First-principles data

| crystal | symmetry | system | functional | remark | result | lab value |
|---|---|---|---|---|---|---|
| YHf2Rh3 | P4/mmm | - | r2SCAN meta-GGA | - | bulk resistivity × MFP, c direction 14.69 10⁻¹⁶ Ω m² | - |
| tetragonal AuInSn2 | I-4m2 | constrained to the AuAg2In lattice | r2SCAN meta-GGA | - | bulk resistivity × MFP, c direction 7.327 10⁻¹⁶ Ω m² | - |
| NbSn2 | I4/mcm | - | r2SCAN meta-GGA | doubtful | bulk resistivity × MFP, c direction 12.03 10⁻¹⁶ Ω m² | - |
| Mg2YAg3 | P4/mmm | on the lattice of Mg2YPd3 | r2SCAN meta-GGA | - | bulk resistivity × MFP, c direction 12.86 10⁻¹⁶ Ω m² | - |
| Ti4CN | I-4m2 | - | r2SCAN meta-GGA | - | bulk resistivity × MFP, c direction 15.97 10⁻¹⁶ Ω m² | - |
| trigonal AlAsGaN | P3m1 | external pressure of 9 GPa | r2SCAN+D3(BJ)-ATM | doubtful | bulk resistivity × MFP, c direction 90.31 10⁻¹⁶ Ω m² | - |
| trigonal Cu3Ni2 | P-3m1 | - | DFT (PBEsol) | - | bulk resistivity × MFP, c direction 10.50 10⁻¹⁶ Ω m² | - |
| Pd2In2Sn | P-3m1 | - | r2SCAN meta-GGA | - | bulk resistivity × MFP, c direction 32.07 10⁻¹⁶ Ω m² | - |
| tetragonal HfRu3Ta2 | P4/mmm | constrained to the HfZr2Ru3 lattice | r2SCAN meta-GGA | - | bulk resistivity × MFP, c direction 16.94 10⁻¹⁶ Ω m² | - |
| tetragonal LaNiP2Rh | I-4m2 | - | r2SCAN meta-GGA | - | bulk resistivity × MFP, c direction 9.825 10⁻¹⁶ Ω m² | - |
| hexagonal CN2Ta3 | P-62m | - | r2SCAN meta-GGA | - | bulk resistivity × MFP, c direction 23.97 10⁻¹⁶ Ω m² | - |
| tetragonal LaNi3Si | P4mm | constrained to the LaPd3Si lattice | DFT (PBEsol) | - | bulk resistivity × MFP, c direction 12.03 10⁻¹⁶ Ω m² | - |
| trigonal N3Ti2Y | P-3m1 | constrained to the YZr2N3 lattice | DFT (PBEsol) | - | bulk resistivity × MFP, c direction 22.56 10⁻¹⁶ Ω m² | - |
| tetragonal CdLa2Y | P4/mmm | - | r2SCAN meta-GGA | - | bulk resistivity × MFP, c direction 12.59 10⁻¹⁶ Ω m² | - |
| tetragonal CaCuSr2 | P4mm | - | DFT (PBEsol) | - | bulk resistivity × MFP, c direction 18.30 10⁻¹⁶ Ω m²; νH 0.257; longitudinal wave speed cL in a polycrystal 3.312 km s⁻¹; vt (polycrystal) 1.894 km s⁻¹; θD from elastic constants 191.9 K | - |
| AgLaPt | P4/nmm | - | r2SCAN meta-GGA | - | bulk resistivity × MFP, c direction 17.18 10⁻¹⁶ Ω m² | - |
| tetragonal BaP2RhRu | I-4m2 | - | r2SCAN meta-GGA | - | bulk resistivity × MFP, c direction 66.22 10⁻¹⁶ Ω m² | - |
| tetragonal BCaGe2Ru2 | P4/mmm | - | r2SCAN meta-GGA | - | bulk resistivity × MFP, c direction 16.80 10⁻¹⁶ Ω m² | - |
| tetragonal AlTi2 | I4/mcm | - | DFT (PBEsol) | - | bulk resistivity × MFP, c direction 9.229 10⁻¹⁶ Ω m² | - |
| tetragonal Mo2Nb | P4/nmm | - | r2SCAN meta-GGA | - | bulk resistivity × MFP, c direction 10.84 10⁻¹⁶ Ω m² | - |
| tetragonal InPt2SiSr2 | P4mm | - | r2SCAN meta-GGA | - | bulk resistivity × MFP, c direction 29.36 10⁻¹⁶ Ω m² | - |
| Sr2YS3 | P-3m1 | - | r2SCAN meta-GGA | - | bulk resistivity × MFP, c direction 135.8 10⁻¹⁶ Ω m² | - |
| rhombohedral Cu3Se2 | R32 | - | r2SCAN meta-GGA | - | bulk resistivity × MFP, c direction 9.981 10⁻¹⁶ Ω m² | - |
| tetragonal Cu2Ti3 | I4/mmm | - | DFT (PBEsol) | - | bulk resistivity × MFP, c direction 18.77 10⁻¹⁶ Ω m²; νH 0.318; longitudinal wave speed cL in a polycrystal 5.825 km s⁻¹; vt (polycrystal) 3.012 km s⁻¹; θD from elastic constants 412.9 K | Cu0.4Ti0.6 (alloy, amorphous): Debye temperature 306 K (calorimetric, melt-spun ribbon, from low-temperature T^3 term, pulse calorimetry) |
| TaRu3Si2 | P4/mmm | - | r2SCAN meta-GGA | - | bulk resistivity × MFP, c direction 36.15 10⁻¹⁶ Ω m² | - |
| LaZrCu2Sb2 | P-3m1 | on the lattice of LaZrPd2Sb2 | DFT (PBEsol) | - | bulk resistivity × MFP, c direction 13.50 10⁻¹⁶ Ω m² | - |
| tetragonal Al2Cu3In | P4/mmm | - | DFT (PBEsol) | - | bulk resistivity × MFP, c direction 10.44 10⁻¹⁶ Ω m² | - |
| rhombohedral As3MoTaW | R3 | constrained to the TaWMoP3 lattice | DFT (PBEsol) | - | bulk resistivity × MFP, c direction 8.575 10⁻¹⁶ Ω m² | - |
| trigonal CGeSi | P3m1 | external pressure of 6 GPa | DFT (PBEsol) | - | bulk resistivity × MFP, c direction 16.99 10⁻¹⁶ Ω m² | - |
| tetragonal HfN3Y2 | I4/mmm | - | r2SCAN meta-GGA | - | bulk resistivity × MFP, c direction 16.75 10⁻¹⁶ Ω m² | - |
| tetragonal ordered ZrNiGe0.5Si0.5 | P4mm | constrained to the Nb2Ni2GeSi lattice | r2SCAN meta-GGA | - | bulk resistivity × MFP, c direction 17.88 10⁻¹⁶ Ω m² | - |
| hexagonal BaGaPt | P63/mmc | constrained to the SrPtGa lattice | DFT (PBEsol) | - | bulk resistivity × MFP, c direction 13.13 10⁻¹⁶ Ω m² | - |